Computed values

Task: estimate the r²SCAN result for Ti2Cu3 [C2/m].
Answer: ρ 6.970 g/cm^3, average nearest-neighbor distance 2.576 Å, a 8.856 Å, lattice parameter b 2.952 Å, c-axis length 6.479 Å and lattice parameter β (conventional cell) 126.3 °

Task: estimate the r2SCAN+D3(BJ) result for AgAuBr2Cl2 [P-1] (-1.5% biaxial strain in the (001) plane).
Answer: minimum optical phonon frequency ω_min at the Γ point (imaginary modes negative) 27.14 cm^-1

Task: estimate the r²SCAN result for In3CdBa [I4mm].
Answer: average volume per atom 29 A^3/atom

Q: What does PET-OMat-S (machine-learned potential) give for ZnCuNi2 [C2/m] (with the lattice vectors of Ir2CuZn)?
A: The minimum optical phonon frequency ω_min at the Γ point (imaginary modes negative) is 100.7 cm^-1.